keatite (SiO2) (P43212), (001) surface, 4.6 Å film
functional: PW91
remark: doubtful: it includes the strain energy of another functional's geometry
surface energy: 1.33 J/m²
lab value: SiO2 (amorphous, fused silica): mean surface energy = 0.3 J/m² (approximate, solid-vapour)

tetragonal CdZn4Se5 (100) (I-4m2), 6.2 Å thick film
functional: PET-MAD-S 1.6 (machine-learned potential)
surface energy: 0.45 J/m²